DFT results

crystal	symmetry	case	theory	remark	highest-frequency Γ mode without LO–TO splitting [cm-1]
yttrium oxytelluride	I4/mmm	biaxial ε∥ = -1%, (110) plane	r2SCAN meta-GGA	without LO-TO splitting	531
beta-uranium disilicide	-	biaxial ε∥ = +1%, (10-10) plane	PET-OMat-S (machine-learned potential)	without LO-TO splitting	458
BeAg2TiTe4	Ama2	-	PET-MAD-S 1.6 (machine-learned potential)	without LO-TO splitting	404
CuLaGe	P-6m2	-	vdW-DF3-opt1	without LO-TO splitting	223
Si3Sb4	P-43m	-	DFT (PBEsol)	without LO-TO splitting	353
RuPu	Pm-3m	+1.6% uniaxial deformation along [110]	DFT (PBEsol)	doubtful; without LO-TO splitting	124
RbMg4Bi3	P4/mmm	-	SevenNet-l3i5 (machine-learned potential)	without LO-TO splitting	200
ZrSi3C4	Amm2	-	MACE-MPA-0 (machine-learned potential)	without LO-TO splitting	758